r2SCAN meta-GGA run on Th5B2C2 (P2/m) finished: magnetization M = 0.00 μB per atom
r2SCAN meta-GGA run on YRu(211) surface (Pm-3m) finished: surface energy = 1.78 J/m^2
r2SCAN+U run on CePa2O7 (R-3m) finished: mean atomic volume = 13.5 Å³/atom
r2SCAN meta-GGA run on AlTaO4 (Cmmm) finished: ρ = 7.29 g/cm^3, signed distance to the hull of all other phases (positive above) = 57 meV/atom, atomisation energy per atom = 6.97 eV atom⁻¹; vs observed: AlTaO4 (alumotantite, Pbcn): density = 7.47 g/cm³